La₂Cu₇Zn₂Al [P2/m] by r2SCAN → unscreened plasma energy of free electrons 4.33 eV, least unscreened plasma energy over polarisations 3.62 eV, lowest plasmon 12.44 eV, plasmonic quality −ε1/ε2 at 633 nm 1.1, sunlight absorbed by an opaque piece 32 %, daylight through a 10 nm film 40 %